Calculated properties

1T-HfSe2 (space group No. 164) by PBE+D3(BJ) => lattice parameter a 3.715 Å, unit-cell parameter c 6.078 Å, ρ_calc 7.689 g/cm³, average nearest-neighbor distance ⟨dNN⟩ 2.666 Å, minimum Hf–neighbor distance d_min 2.666 Å [experimental value: a = 3.748 Å (CdI2 type), density 7.46 g/cm³]
InGaP2 (space group P3m1), -3% biaxial strain in the (0001) plane by GGA-PBEsol => lattice parameter a 3.867 Å, unit-cell parameter c 13.39 Å, ρ_calc 4.721 g/cm³, average nearest-neighbor distance ⟨dNN⟩ 2.396 Å, shortest In–X distance (X in the first shell) 2.461 Å, longest In–neighbour distance in the first coordination sphere 2.532 Å
Hf2S3Se3Ti (space group No. 156), biaxial ε∥ = +1.2%, (0001) plane by PBE+D3(BJ) => lattice parameter a 3.635 Å, unit-cell parameter c 17.42 Å, ρ_calc 6.148 g/cm³, average nearest-neighbor distance ⟨dNN⟩ 2.548 Å, shortest Ti–X distance (X in the first shell) 2.443 Å, longest Ti–neighbour distance in the first coordination sphere 2.606 Å
Nb2S5 (space group I4/mmm), at 2 GPa by GGA-PBEsol => lattice parameter a 6.418 Å, unit-cell parameter c 10.99 Å, ρ_calc 2.538 g/cm³, average nearest-neighbor distance ⟨dNN⟩ 2.288 Å, shortest S–X distance (X in the first shell) 2.238 Å, longest S–neighbour distance in the first coordination sphere 2.326 Å
TiPdSi2 (space group Pmc21), -3.6% uniaxial strain along [001] by GGA-PBEsol => lattice parameter a 3.790 Å, unit-cell parameter b 4.796 Å, unit-cell parameter c 6.289 Å, ρ_calc 6.115 g/cm³, average nearest-neighbor distance ⟨dNN⟩ 2.446 Å, shortest Ti–X distance (X in the first shell) 2.453 Å
sodium magnesium phosphide (NaMgP) (space group No. 186), biaxial ε∥ = +0.75%, (0001) plane by LDA => lattice parameter a 4.276 Å, unit-cell parameter c 9.005 Å, ρ_calc 1.823 g/cm³, average nearest-neighbor distance ⟨dNN⟩ 2.619 Å, shortest Mg–X distance (X in the first shell) 2.497 Å, longest Mg–neighbour distance in the first coordination sphere 2.497 Å
ordered MoSe0.5Te1.5 (space group No. 156) by rev-vdW-DF2 => lattice parameter a 3.476 Å, unit-cell parameter c 13.79 Å, ρ_calc 7.522 g/cm³, average nearest-neighbor distance ⟨dNN⟩ 2.672 Å, shortest Te–X distance (X in the first shell) 2.720 Å, longest Te–neighbour distance in the first coordination sphere 2.731 Å
rock-salt CsBr (space group Fm-3m), at 2 GPa by GGA-PBEsol => lattice parameter a 6.917 Å, ρ_calc 4.271 g/cm³, average nearest-neighbor distance ⟨dNN⟩ 3.459 Å, shortest Cs–X distance (X in the first shell) 3.459 Å, longest Cs–neighbour distance in the first coordination sphere 3.459 Å, change in cell volume -11.00 % [experimental value: CsBr (CsCl type, Pm-3m) at ambient pressure: density 4.43 g/cm³; CsBr (β, rock-salt, Fm-3m) at ambient pressure: a = 7.23 Å]